Crystal	Space group	System	Functional	Result
orthorhombic Mo2TiSi3	Amm2	-	GGA-PBEsol	density of states within about 0.2 eV of the Fermi level 0.162 states/eV per atom; shear modulus (Hill average) 111.6 GPa; Young's modulus (Hill average) 282.2 GPa; Poisson's ratio (Hill average) 0.264; longitudinal speed of sound in a polycrystal 7.378 km/s; transverse speed of sound in a polycrystal 4.177 km/s
rhombohedral Ag2Cu3	R-3m	-	GGA-PBEsol	density of states within about 0.2 eV of the Fermi level 0.281 states/eV per atom; shear modulus (Hill average) 46.29 GPa; Young's modulus (Hill average) 123.6 GPa; elastic constant C11 202.7 GPa; elastic constant C12 98.65 GPa; elastic constant C13 81.05 GPa
tetragonal MoAgNi2	I-4m2	-	WC	density of states within about 0.2 eV of the Fermi level 1.027 states/eV per atom; mean Fermi velocity 2.298 10⁵ m/s
cubic Sr3InO	Pm-3m	+2% biaxial strain in the (001) plane	AM05	density of states within about 0.2 eV of the Fermi level 0.891 states/eV per atom; energy relative to the unstrained cell 1.420 meV/atom; mean in-plane stress, positive in tension 0.571 GPa
tetragonal MgFePt2	P4/mmm	+1% biaxial strain in the (001) plane, other dimensions held	r2SCAN+SOC	density of states within about 0.2 eV of the Fermi level 0.531 states/eV per atom; largest spin moment on one atom 3.372 μB; largest orbital moment on one atom, in size 0.059 μB
LaTi2Si2C	P4/mmm	on the lattice of LaV2Si2C	HSE06 hybrid DFT	density of states within about 0.2 eV of the Fermi level 0.275 states/eV per atom
Ti2CuAl	Amm2	-	HSE06 hybrid DFT	density of states within about 0.2 eV of the Fermi level 0.719 states/eV per atom; mean Fermi velocity 3.206 10⁵ m/s
orthorhombic TiV2Ga3	Cmmm	+2.4% uniaxial strain along [010], other dimensions held	r2SCAN meta-GGA	density of states within about 0.2 eV of the Fermi level 0.506 states/eV per atom; energy relative to the unstrained cell 5.149 meV/atom; uniaxial stress, positive in tension 4.732 GPa